DFT results

TiI4 + SiH2Cl2 → TiClI3 + SiH2ClI ligand-exchange transition state in the gas phase, singlet pathway
functional: ωB97X-D3(BJ)
imaginary frequency magnitude: 125 cm⁻¹
Hirshfeld group charge Q of the atoms originating from the first reactant: 0.05 e

sublimation 1/2 In2(C6H14NO)2(Me)4(s) → InC8H20NO(g) (C6H14NO has SMILES CNCC(C)(C)C[O-]), molecular crystal, space group P21/c, Z = 2 in the primitive cell, hypothetical structure based on the Al analogue
functional: rev-vdW-DF2
remark: this method missed its lab check on differences between like compounds; this functional's sublimation energies depend on the pseudopotentials
static sublimation energy without vibrational contributions: 133.0 kJ mol⁻¹
estimated sublimation enthalpy ΔH_sub at 298 K (static ΔE_sub − 2RT): 128.1 kJ mol⁻¹

Si(110), with one H on each top Si atom, etch step (*Si)(*SiH)2SiH + H2O(g) → (*Si)(*SiH)2Si(OH) + H2(g) (H2O replacing H), 1.25 nm² cell
functional: rev-vdW-DF2//r2SCAN+rVV10
remark: r2SCAN+rVV10 missed its lab check on barriers
energy barrier from the adsorbed reactants to the transition state: 1.45 eV
relative TS energy (separated reactants = 0): 1.32 eV
transition-state energy relative to the adsorbed products: 1.99 eV
overall activation barrier including desorption (largest uphill energy difference from any state to a later one): 1.45 eV

β-Si3N4, Si-Al pair (Si(N)–Al(Si)), defect charge +4, Cs point symmetry
functional: HSE06 at r2SCAN's lattice
shortest Al–N bond length at the defect: 1.812 Å

a-InGaZnO4 at a low density of 5.24 g/cm³, Zn atom (bonded to 4 O; 3.40 Å from the defect) (the higher in coupling of 2 such) at interstitial H (charge -1; as a hydroxyl; nearest metals Zn at 2.4 Å, Zn at 2.4 Å, Ga at 2.7 Å, In at 3.0 Å and Zn at 3.4 Å)
functional: r2SCAN meta-GGA
remark: such values missed their lab check; a learned potential made the glass; metals trap two of the electrons, and in HSE06 such forms are almost never as stable as charge +1; includes a lasting rearrangement of the glass
zinc-67 quadrupolar coupling C_Q: 22.1 MHz
EFG tensor asymmetry: 0.09

gaseous FeH2, name: iron dihydride
functional: CCSD(T)//ωB97X-D3(BJ)
remark: not checked against measurements
ionisation energy (vertical): 10.03 eV
adiabatic IP (cation undergoes rearrangement): 7.95 eV
vertical EA: 0.89 eV
adiabatic electron affinity Eea: 0.87 eV
VDE (anion): 0.89 eV

aqueous Si(CH3)2(NH2)-NHSiH3 + HF reaction (Si–N cleavage, SiCN cluster model), 3 extra explicit H2O, [etchant] = 1 M, associative pathway
functional: r2SCAN-D4/SMD//B3LYP-D4
remark: this method missed its lab check; in ωB97M-V/SMD it lies below a neighboring minimum, so is no barrier from that side
Gibbs free energy of the second transition state (H transfer) relative to the separated reactants at 25 °C: 10.7 kJ mol⁻¹

zinc-blende AlSb, Ge-on-Sb substitution, defects of charge -1 at 1 × 10²⁰ cm⁻³, no scattering by free electrons or holes
functional: r2SCAN + T-matrix and Boltzmann transport
remark: this method missed its lab check on dopants that give free carriers; the defect's scattering is probably a little low
mean phonon relaxation rate due to defect scattering at 0.5 THz: 0.012 ns⁻¹
mean phonon relaxation rate due to defect scattering at 1 THz: 0.24 ns⁻¹
mean phonon relaxation rate due to defect scattering at 1.5 THz: 1.9 ns⁻¹
mean phonon relaxation rate due to defect scattering at 2 THz: 8.6 ns⁻¹
mean phonon relaxation rate due to defect scattering at 3 THz: 24 ns⁻¹